First-principles data

intermetallic Mg5AuGa4 (P4/mmm, No. 123)
functional: r2SCAN
mean Bader charge (Mg): 1.57 e
mean Bader charge (Au): -1.90 e
mean Bader charge (Ga): -1.48 e

C14 Laves phase Tc2Zr
functional: r2SCAN
field gradient Vzz (Zr): -0.52 ×10²¹ V/m²
field gradient's asymmetry (Zr): 0.00
quadrupole coupling size (Zr): 2.23 MHz
highest NQR line (Zr): 0.670 MHz